{"compound": "wurtzite gallium nitride", "system": "defect pair of Ga-site Fe and interstitial Be, charge +2, spin 5/2, about Cs symmetry, nucleus: Be with 3 N at 1.66 to 1.67 Å and 6 Ga at 2.26 to 2.61 Å, part of the defect, 3.75 Å from the atom with the most spin", "method": "DD-PBE0 on HSE06 geometries", "isotropic ⁹Be hyperfine coupling a [MHz]": -1.17, "axial ⁹Be hyperfine coupling b (A∥ = a + 2b) [MHz]": -0.27, "quadrupole coupling eQVzz/h of ⁹Be [MHz]": 1.78, "net spin on the atom (in its Voronoi cell) [electrons]": 0.017}
{"compound": "4H-silicon carbide", "system": "C-site Be, 4H polytype, charge +1, spin 3/2, on the quasi-cubic site of C, about C3v symmetry, nucleus: Be with 4 Si at 2.10 to 2.11 Å, part of the defect and with the most spin", "method": "PBEsol on HSE06 geometries", "remark": "this charge is never the stable one", "isotropic ⁹Be hyperfine coupling a [MHz]": -5.43, "axial ⁹Be hyperfine coupling b (A∥ = a + 2b) [MHz]": -0.06, "quadrupole coupling eQVzz/h of ⁹Be [MHz]": 0.02, "net spin on the atom (in its Voronoi cell) [electrons]": 0.879}
{"compound": "wurtzite aluminum nitride", "space_group": "P6_3mc", "system": "defect pair of Al-site Be and Al-site Hf, charge -1, spin 1/2, about C1 symmetry, nucleus: Be with 4 N at 1.77 to 1.94 Å, part of the defect, 2.92 Å from the atom with the most spin", "method": "PBEsol on HSE06 geometries", "isotropic ⁹Be hyperfine coupling a [MHz]": -1.13, "axial ⁹Be hyperfine coupling b (A∥ = a + 2b) [MHz]": -0.18, "quadrupole coupling eQVzz/h of ⁹Be [MHz]": 0.40, "net spin on the atom (in its Voronoi cell) [electrons]": 0.004}
{"compound": "c-boron nitride", "system": "defect pair of B-site Be and N-site C, charge -1, spin 1/2, about C3v symmetry, nucleus: Be with 3 N at 1.63 Å and 1 C at 1.82 Å, part of the defect, 1.82 Å from the atom with the most spin", "method": "HSE", "isotropic ⁹Be hyperfine coupling a [MHz]": -15.5, "axial ⁹Be hyperfine coupling b (A∥ = a + 2b) [MHz]": -4.56, "quadrupole coupling eQVzz/h of ⁹Be [MHz]": 1.17, "field-gradient asymmetry η": 0.00, "net spin on the atom (in its Voronoi cell) [electrons]": 0.147, "net s spin on the atom (in its PAW sphere) [electrons]": 0.011}
{"compound": "β-Ga2O3", "space_group": "C2/m", "system": "Be on Ga's site next to a vacancy of O, charge 0, spin 1/2, on the Ga site with 4 O at a mean 1.84 Å and the O site with 3 Ga at a mean 1.91 Å, about Cs symmetry, nucleus: Be with 3 O at 1.56 to 1.59 Å, part of the defect, 3.9 Å from the atom with the most spin", "method": "HSE", "remark": "this charge is never the stable one", "isotropic ⁹Be hyperfine coupling a [MHz]": -0.12, "axial ⁹Be hyperfine coupling b (A∥ = a + 2b) [MHz]": -0.31, "quadrupole coupling eQVzz/h of ⁹Be [MHz]": 2.10, "field-gradient asymmetry η": 0.03, "net spin on the atom (in its Voronoi cell) [electrons]": 0.035, "net p spin on the atom (in its PAW sphere) [electrons]": 0.001}
{"compound": "C", "space_group": "Fd-3m", "system": "Be on C's site next to Mg on C's site, charge -1, spin 1/2, about Cs symmetry, nucleus: Be with 6 C at 1.62 to 1.92 Å and 1 Mg at 1.91 Å, part of the defect, 3.43 Å from the atom with the most spin", "method": "DD-PBE0 on HSE06 geometries", "isotropic ⁹Be hyperfine coupling a [MHz]": 0.61, "axial ⁹Be hyperfine coupling b (A∥ = a + 2b) [MHz]": -0.16, "quadrupole coupling eQVzz/h of ⁹Be [MHz]": 2.16, "net spin on the atom (in its Voronoi cell) [electrons]": 0.002}